First-principles data

At the r²SCAN level, the lanthanum rhodium arsenide LaRh5As2 (Immm, orthorhombic) shows a shear modulus of 74.2 GPa, a Young's modulus E of 195 GPa, a Poisson's ratio of 0.32, a ρ of 9.97 g cm⁻³, a bulk modulus of 175 GPa and a universal elastic anisotropy (A_U) of 0.48.
According to r²SCAN, IrCaSiO6 (P-31c, trigonal) has a shear modulus of 65.6 GPa, a Young's modulus E of 169 GPa, a Poisson's ratio of 0.29, a ρ of 5.61 g cm⁻³, a bulk modulus of 118 GPa and a universal elastic anisotropy (A_U) of 0.96.
According to r²SCAN, Nb5W (Cmmm) has a shear modulus of 29.7 GPa, a Young's modulus E of 84.7 GPa, a Poisson's ratio of 0.43, a ρ of 10.2 g cm⁻³, a bulk modulus of 194 GPa and a universal elastic anisotropy (A_U) of 2.5.
According to r²SCAN, BaMg3Au (P21/m) has a shear modulus of 12.1 GPa, a Young's modulus E of 32.4 GPa, a Poisson's ratio of 0.34, a ρ of 4.96 g cm⁻³, a bulk modulus of 32.5 GPa and a universal elastic anisotropy (A_U) of 1.9.